First-principles data

MgBi4O8 (P1, no. 1), arsenic replacing bismuth (As_Bi) (site 3 of 4), 1 out of 8 | PBEsol | energy of substitution -1.87 eV
Na2TlAs(010) surface (P2_1/m, no. 11), slab thickness = 11.3 Å | HISS+SOC | ionization potential 3.75 eV
Ti2Cu3Al (Cmmm), (100) surface, 6.2 Å film | PBEsol | work function 4.27 eV
NiSi2 (I4/mmm, no. 139), -0.75% biaxial strain in the (001) plane | PBEsol | a-axis lattice constant 3.783 Å | c-axis lattice parameter 5.447 Å
Ba2Ag3GaAl4 (C222), Ca substituting for Ba, 1 in 6 | PBEsol | density of states N(E) averaged over approximately EF ± 0.4 eV 0.536 states/eV per atom
HfTaCN (P3m1), B substituting for C, 1 in 9 | PBEsol | density of states N(E) averaged over approximately EF ± 0.4 eV 0.203 states/eV per atom
Co2Sb3(10-11) surface (R-3c, no. 167), slab thickness = 7.9 Å | r2SCAN | work function 4.68 eV
TiTa3Co7Cu (P3m1, no. 156) | PBEsol | density of states N(E) averaged over approximately EF ± 0.4 eV 1.335 states/eV per atom | near-EF spin polarization -8.74 % | maximum local spin moment 0.827 μB